Computed values

B3LYP-D4/C-PCM run on first intermediate in the aqueous cleavage of the Ge-Ge bond of GeH(GeH3)(OH)-GeH3 (a cluster model of germanium) by OH⁻ with N(CH3)4⁺, 3 further explicit waters, etchant at 1 mol/L, its parts already together, associative path; at this point: adduct finished: Ge-Ge distance (bond to the leaving group) = 2.442 Å
B3LYP-D4/C-PCM run on second intermediate in the aqueous cleavage of the Ge-Ge bond of GeH(GeH3)(OH)-GeH3 (a cluster model of germanium) by OH⁻ with N(CH3)4⁺, 3 further explicit waters, etchant at 1 mol/L, its parts already together, associative path; at this point: with the bond broken and a new group on the center finished: Ge-Ge distance (bond to the leaving group) = 4.386 Å